With r²SCAN, we obtain for the V_Se⁰ defect (next to 3 Cr and 1 Cu) in Cu₂Cr₃SbSe₈ [R-3m] (cell size N_atoms = 28) a density of states within about 0.4 eV of the Fermi energy of 0.210 states/eV per atom, a near-E_F spin polarization of 21.47 %, a total magnetic moment per cell of 17.7 μB and a max. atomic spin moment m_s of 3.215 μB. Calculations on CaSnZnCdO₄ [Pm] with MACE-MPA-0 (machine-learned potential) (remark: doubtful: the cell is unstable against strain in DFT) yield an incompressibility of 67 GPa. Calculations on a sheet of Hf2VS4Te2 [C2/m] (1 layer) with BEEF-vdW (remark: doubtful) yield a density of states within about 0.2 eV of the Fermi energy of 0.520 states/eV per atom. With PET-OMat-S (machine-learned potential), we obtain for AgRh₃Ni₅ [Fmm2] a formation energy of 0.14 eV atom⁻¹. With r²SCAN, we obtain for a neutral Ag interstitial in NaAg2SbBr6 [R3] (30-atom cell) a total magnetic moment per cell of 1 μB and a max. atomic spin moment m_s of 0.243 μB. Calculations on the (001) surface of Ba₂TaO₄ [I4/mmm] (19.9 Å thick) with r²SCAN yield a density of states within about 0.2 eV of the Fermi energy of 0.329 states/eV per atom. With MS-B86bl, we obtain for LaPt2Au2 [Immm] (remark: doubtful: the cell and its end members may not have kept one structure) an E_mix (ref. LaAu₄ and LaPt₄, both I4/mmm) of -20.05 meV per atom. With r2SCAN+SOC, we obtain for the (110) surface of TaW₅ [C2/m] (12.0 Å thick) a vacuum work function of 4.11 eV. With SCAN+rVV10, we obtain for the (11-20) surface of Rh₃Zn₂Sb [P-3m1] (4.3 Å thick) a density of states within about 0.2 eV of the Fermi energy of 0.691 states/eV per atom. With PBEsol+D3(BJ), we obtain for HgZn₂Te₃ [Cc] a m_e* of 0.04 mₑ. Calculations on the Ga_Al defect (next to 2 Co, 2 Ni and 4 Pt) in CoPt₃Ni₂Al₆ [C2/m] (site fraction 1/12) with BEEF-vdW (remark: not the ground state; doubtful: it includes the strain energy of another functional's geometry) yield an energy of substitution of 0.86 eV. Calculations on the (100) surface of Ni₃In [I4/mmm] (5.7 Å thick) with BEEF-vdW yield a vacuum work function of 4.79 eV. With PBEsol+DMFT, we obtain for Mn₂ZnGa [Fm-3m] a max. long-lived d moment (PM state) of 3.113 μB and a largest instantaneous d-electron local moment of 3.346 μB. Calculations on the V_Sn⁰ defect (site 4 of 5) in ordered Sn₀.₃₁₂₅Ge₀.₆₂₅Si₀.₀₆₂₅ [P3m1] (supercell size: 48 atoms, reference: pure elements) with GGA-PBEsol (remark: doubtful) yield a formation energy of 1.52 eV. With HISS, we obtain for Ru substituting for Ta (site 1 of 2) in BiTaO4 [P-1] (1 in 4) (remark: doubtful: differences from other cells or methods may come from unequal k-meshes, smearings or other settings) a max. atomic spin moment m_s of 1.800 μB. Calculations on the Hᵢ⁰ defect in SrCr₂As₂ [I4/mmm] (cell size N_atoms = 25) with GGA-PBEsol (remark: not the ground state) yield a density of states within about 0.4 eV of the Fermi energy of 0.821 states/eV per atom, a near-E_F spin polarization of 10.79 %, a total magnetic moment per cell of 19.09 μB and a max. atomic spin moment m_s of 1.932 μB. With r²SCAN, we obtain for 2H-NbS₂ a density of states within about 0.4 eV of the Fermi energy of 0.686 states/eV per atom. Calculations on the Wᵢ⁰ defect in WMo₂VSe₈ [Pmm2] (cell size N_atoms = 24) with rVV10 yield a density of states within about 0.4 eV of the Fermi energy of 0.330 states/eV per atom, a near-E_F spin polarization of 17.26 %, a total magnetic moment per cell of 3.946 μB and a max. atomic spin moment m_s of 1.714 μB. With r²SCAN, we obtain for Si substituting for Al (6-fold site) in Y3Pd2Al7 [R-3m] (14.3% Si) (remark: doubtful: the average over energy may be far from the value at the Fermi level itself, and can even change the other way) a density of states within about 0.4 eV of the Fermi energy of 0.402 states/eV per atom. With HSE, we obtain for a nanosheet of Bi₃Te₄ a vacuum work function of 4.32 eV. With HSE06+D3, we obtain for HfZr₂Pt₂Se₁₀ [C2/m] a mean Hf–neighbor distance (6 nearest neighbors) of 2.653 Å and a mean Zr–neighbor distance (6 nearest neighbors) of 2.674 Å. Calculations on NbSn₃S₈ [C2/m] with HSE06+D3(BJ) yield a density of states within about 0.4 eV of the Fermi energy of 0.136 states/eV per atom. Calculations on the V_Rh⁰ defect (site 1 of 2) in MgWRh₆ [P4/mmm] (supercell size: 32 atoms, reference: pure elements) with r2SCAN+SOC (remark: doubtful: it includes the strain energy of another functional's geometry) yield a formation energy of 2.40 eV. Calculations on the V_O⁰ defect (site 2 of 3) in double perovskite LiLa₂ReO₆ (cell size N_atoms = 40) with r²SCAN yield a mean outward NN displacement Δr around the defect of 0.054 Å and a maximum atomic displacement in the host lattice of 0.191 Å. With GGA-PBEsol, we obtain for the Fe_In defect in CuInTe₂ [I-42d] (site fraction 1/8) (remark: doubtful: the moment doesn't fit the electron count, so bands are partly filled on this k-mesh) a total magnetic moment per cell of 4.013 μB and a max. atomic spin moment m_s of 3.120 μB. Calculations on Ti₄FeRu₃Al₈ [P-43m] with HSE yield a computed electronic band gap of 0.65 eV. Calculations on Hf2Zr3SSe9 [Cm] with PET-MAD-S 1.6+D3(BJ) (machine-learned potential) yield an isotropic shear modulus μ (Hill approximation) of 22.46 GPa, a VRH Young's modulus of 55.46 GPa, a frequency of the highest optical mode at Γ in the computed cell of 296.2 cm^-1, an E_mix (ref. Hf₅SSe₉ and Zr₅SSe₉, both Cm) of -0.121 meV per atom and a ν (Hill average) of 0.235. Calculations on Te substituting for N in 3R β-CuCNS [R3m] (1 in 13) with r²SCAN (remark: doubtful: differences from other cells or methods may come from unequal k-meshes, smearings or other settings) yield a computed gap between the highest occupied and lowest unoccupied levels of 0.000 eV. With HSE, we obtain for the (11-20) surface of Pt₃Ni [R-3m] (6.8 Å thick) a near-E_F spin polarization of 12.32 % and a max. atomic spin moment m_s of 1.457 μB. Calculations on Zr3SOSe3Te [Cm] with r2SCAN+D3(BJ) yield a mass per unit volume of 5.010 g/cm^3, a mean nearest-neighbour distance of 2.465 Å, a lattice parameter a of 14.52 Å, a lattice parameter b of 3.676 Å, a c of 9.017 Å and a lattice angle β of the conventional cell of 109.0 degrees. Calculations on the (100) surface of Hf₂CoSn [P2₁/m] (16.3 Å thick) with HSEsol yield a vacuum work function of 4.40 eV. Calculations on the (100) surface of AgAlS₂ [Pna2₁] (6.6 Å thick) with r2SCAN+D4 yield an IP of 5.78 eV.